Fr2AsOCl4F (I4mm), -1.6% uniaxial strain along [001]
functional: GGA-PBEsol
E_strain: 0.402 meV atom⁻¹
tension-positive uniaxial stress: -0.295 GPa

GaAl2N3 (I4/mmm), +0.8% biaxial strain in the (001) plane
functional: PET-OMAD-S (machine-learned potential)
E_strain: 1.401 meV atom⁻¹
half-trace of the in-plane stress tensor (compression negative): 3.160 GPa

YPb2SbO6 (C2/m), +4.5% shear strain between [001] and [010]
functional: r²SCANh+SOC
E_strain: 6.095 meV atom⁻¹
shearing stress (τ): 3.053 GPa

inverse perovskite Ca3SnO, +1.5% biaxial strain in the (111) plane, other dimensions held
functional: r²SCAN
E_strain: 4.804 meV atom⁻¹
half-trace of the in-plane stress tensor (compression negative): 2.214 GPa

Co1 Ge1 V1 (P6_3/mmc), -2.4% biaxial strain in the (0001) plane
functional: r²SCAN
E_strain: 19.76 meV atom⁻¹
half-trace of the in-plane stress tensor (compression negative): -10.76 GPa

Al2BP3 (I-4m2), +2.25% shear strain between [110] and [001]
functional: MACE-MPA-0+D3(BJ) (machine-learned potential)
E_strain: 1.569 meV atom⁻¹
shearing stress (τ): 1.321 GPa

As3 Ga5 In1 Sb3 (P3m1), +0.8% biaxial strain in the (0001) plane
functional: GGA-PBEsol
E_strain: 1.312 meV atom⁻¹
half-trace of the in-plane stress tensor (compression negative): 0.975 GPa

Cu2 Ge1 S1 Se2 (Cmc2_1), -1.2% biaxial strain in the (010) plane
functional: GGA-PBEsol
E_strain: 2.424 meV atom⁻¹
half-trace of the in-plane stress tensor (compression negative): -1.628 GPa

B2 N1 P1 (Pmc2_1), -3.6% biaxial strain in the (100) plane
functional: GGA-PBEsol
E_strain: 47.75 meV atom⁻¹
half-trace of the in-plane stress tensor (compression negative): -25.98 GPa

Al1 N1, +2.25% shear strain between [0001] and [1-100]
functional: r²SCAN+rVV10
E_strain: 2.022 meV atom⁻¹
shearing stress (τ): 2.785 GPa

orthorhombic Cd2SnO4, +1.2% biaxial strain in the (100) plane
functional: r²SCAN+SOC
E_strain: 2.750 meV atom⁻¹
half-trace of the in-plane stress tensor (compression negative): 2.838 GPa

KLa2NbO6 (C2/m), +1% biaxial strain in the (001) plane
functional: PET-MAD-S 1.6 (machine-learned potential)
E_strain: 1.779 meV atom⁻¹
half-trace of the in-plane stress tensor (compression negative): 1.786 GPa

Rb5AuI4 (I4/mmm), +0.5% biaxial strain in the (001) plane
functional: r²SCAN
E_strain: 0.224 meV atom⁻¹
half-trace of the in-plane stress tensor (compression negative): 0.144 GPa

zinc blende AlP (F-43m), -1% uniaxial strain along [110]
functional: GFN1-xTB (tight binding)
E_strain: 0.669 meV atom⁻¹
tension-positive uniaxial stress: -1.027 GPa

Cu2 I4 Zn1 (I-42m), +2% uniaxial strain along [100], other dimensions held
functional: r²SCAN+D3(BJ)-ATM
E_strain: 1.343 meV atom⁻¹
tension-positive uniaxial stress: 0.692 GPa

F1 H1 O1 Zn1 (Pnma), +3% shear strain between [100] and [010]
functional: GGA-PBEsol
E_strain: 0.797 meV atom⁻¹
shearing stress (τ): 0.906 GPa

Te1 Zn1 (P6_422), -1.6% uniaxial strain along [1-100]
functional: GGA-PBEsol
E_strain: 1.671 meV atom⁻¹
tension-positive uniaxial stress: -1.108 GPa

Ba3 Mo1 O6 (C2/m), +1.5% biaxial strain in the (001) plane
functional: GGA-PBEsol
E_strain: 2.343 meV atom⁻¹
half-trace of the in-plane stress tensor (compression negative): 1.507 GPa

As3 Nb3 P1 Sb2 Ta3 (C2), -2.25% biaxial strain in the (001) plane, other dimensions held
functional: PET-MAD-S 1.6+D3(BJ) (machine-learned potential)
E_strain: 25.13 meV atom⁻¹
half-trace of the in-plane stress tensor (compression negative): -10.39 GPa

Si7 Sn1 (R3), +3% biaxial strain in the (0001) plane
functional: MACE-MPA-0 (machine-learned potential)
E_strain: 13.78 meV atom⁻¹
half-trace of the in-plane stress tensor (compression negative): 3.545 GPa

K1 S2 Sb1 (C2/c), +1.5% uniaxial strain along [010]
functional: r²SCAN
E_strain: 0.269 meV atom⁻¹
tension-positive uniaxial stress: 0.184 GPa

wurtzite ZnS (P63mc), +2% biaxial strain in the (10-10) plane, other dimensions held
functional: CHGNet 0.3.0+D3(BJ) (machine-learned potential)
E_strain: 8.076 meV atom⁻¹
half-trace of the in-plane stress tensor (compression negative): 3.148 GPa

L12 TaRh3 (Pm-3m), -2.4% uniaxial strain along [110]
functional: PET-OMAD-S (machine-learned potential)
E_strain: 11.04 meV atom⁻¹
tension-positive uniaxial stress: -10.81 GPa

Hf3 N4 (C2/m), -0.75% biaxial strain in the (001) plane
functional: PET-OMat-S (machine-learned potential)
E_strain: 1.841 meV atom⁻¹
half-trace of the in-plane stress tensor (compression negative): -2.985 GPa

Al3 O6 Y1 (R3), +1.5% uniaxial strain along [0001]
functional: BLYP
E_strain: 1.730 meV atom⁻¹
tension-positive uniaxial stress: 3.723 GPa

Al3 Ga1 O8 Zn2 (R-3m), +1.2% biaxial strain in the (0001) plane
functional: GGA-PBEsol
E_strain: 3.468 meV atom⁻¹
half-trace of the in-plane stress tensor (compression negative): 4.706 GPa

O6 Os2 Sr1 (P-31m), +0.5% biaxial strain in the (0001) plane
functional: SevenNet-l3i5 (machine-learned potential)
E_strain: 0.529 meV atom⁻¹
half-trace of the in-plane stress tensor (compression negative): 1.195 GPa

In2 Te5 (I4/m), -1.5% biaxial strain in the (001) plane
functional: GGA-PBEsol
E_strain: 2.253 meV atom⁻¹
half-trace of the in-plane stress tensor (compression negative): -0.774 GPa

Ag2 S4 Si1 Zn1 (Pc), -2% uniaxial strain along [001]
functional: r²SCAN
E_strain: 1.362 meV atom⁻¹
tension-positive uniaxial stress: -1.026 GPa

Au3 Nb1 Te4 (P-43m), -3% biaxial strain in the (110) plane
functional: r²SCAN
E_strain: 10.93 meV atom⁻¹
half-trace of the in-plane stress tensor (compression negative): -1.950 GPa

Al3 As1 B1 P3 (Pmm2), +1% biaxial strain in the (001) plane, other dimensions held
functional: r²SCAN
E_strain: 2.426 meV atom⁻¹
half-trace of the in-plane stress tensor (compression negative): 2.081 GPa

Mo3 Se4 Te4 W1 (P3m1), +2.25% shear strain between [1-100] and [11-20]
functional: SevenNet-l3i5+D3(BJ) (machine-learned potential)
E_strain: 0.992 meV atom⁻¹
shearing stress (τ): 0.648 GPa